Calculated properties

With r2SCAN+rVV10, we obtain for Zn-Nb codoped zincblende GaN with 8.33% and 4.17% of the cations replaced, respectively (stress-free, one quasi-random Ga42Zn4Nb2N48 cell) an effective coordination number of Ga of 3.9, a mean bond length of Ga of 1.944 Å, an effective coordination number of Nb of 4.0, a mean bond length of Nb of 1.948 Å, an effective coordination number of Zn of 3.9 and a mean bond length of Zn of 2.016 Å.